Calculated properties

C at the coincidence interface of Mo(110) with Ru(0001), one solute atom per 1.05 nm², matched at 15:16 surface cells, rotated by 24.7°, Ru strained by 3% and 0.9%
functional: PBEsol
remark: the same calculation in r2SCAN missed its lab check; an idealized interface, with no sites tried inside the Ru
Rice-Wang change in the work of separation per solute atom (negative if embrittling) (solute on the Mo fracture surface): -0.36 eV

interfacial O in the Ru(0001)/N-TiN(111) coincidence interface (N-terminated TiN), areal solute density 1/1.01 nm⁻², commensurate 16:13 surface cells, θ = 13.9°, ε(TiN) = 0.3%, 0.3%
functional: PBEsol
remark: the same calculation in r2SCAN missed its lab check; an idealized interface, with no sites tried inside the TiN
Rice-Wang change in the work of separation per solute atom (negative if embrittling) (solute on the Ru fracture surface): -2.49 eV

B substituting for Si at the coincidence interface of C54 TiSi2(001) with Ta-terminated WC-type TaN(0001), solute density one per 1.38 nm², 7:19 coincidence cell, 4.2° rotation, TaN strained by -1.2% and -1.8%, cell setting with a shortest and c longest
functional: PBEsol
remark: the same calculation in r2SCAN missed its lab check; an idealized interface, with no sites tried inside the TaN; the conductor would break within itself first
Rice-Wang change in the work of separation per solute atom (negative if embrittling) (solute on the TiSi2 fracture surface): -0.47 eV

interfacial S in the Ir(111)/Al2O3(0001) coincidence interface (alpha polymorph of Al2O3, Al-terminated), areal solute density 1/0.77 nm⁻², commensurate 3:1 surface cells, θ = 30°, ε(Al2O3) = -1.1%, -1.1%
functional: RPBE
remark: the same calculation in r2SCAN missed its lab check; an idealized interface, with no sites tried inside the Al2O3; the cell's two interfaces act on each other across the thin layer
Rice-Wang change in the work of separation per solute atom (negative if embrittling) (solute on the Ir fracture surface): -3.25 eV

Mg at the Σ5 (310)[001] symmetric tilt grain boundary in fcc Cu, one solute atom per 0.81 nm²
functional: PBEsol
remark: only its sign in r2SCAN was checked against measurements
Rice-Wang change in the work of separation per solute atom (negative if embrittling) (solute left where the cleavage finds it): 0.16 eV

P substituting for Al at the Σ5 (310)[001] symmetric tilt grain boundary in θ-CuAl2, one solute atom per 0.91 nm²
functional: RPBE
remark: not checked against measurements
Rice-Wang change in the work of separation per solute atom (negative if embrittling) (solute left where the cleavage finds it): -0.11 eV

sulfur at the coincidence interface of copper (111) with silicon-terminated 3C-SiC(111), areal solute density 1/0.72 nm⁻², commensurate 13:9 surface cells, θ = 13.9°, ε(SiC) = -1.4%, -1.4%
functional: PBEsol
remark: the same calculation in r2SCAN missed its lab check; an idealized interface, with no sites tried inside the SiC; the conductor would break within itself first
Rice-Wang change in the work of separation per solute atom (negative if embrittling) (solute on the Cu fracture surface): -0.82 eV

boron at the coincidence interface of iridium (111) with silicon-terminated 3C-SiC(111), areal solute density 1/0.77 nm⁻², commensurate 4:3 surface cells, θ = 30°, ε(SiC) = 1.9%, 1.9%
functional: PBEsol
remark: the same calculation in r2SCAN missed its lab check; an idealized interface, with no sites tried inside the SiC; the conductor would break within itself first; includes a transfer of charge that parted faces wouldn't have
Rice-Wang change in the work of separation per solute atom (negative if embrittling) (solute on the SiC fracture surface): -0.38 eV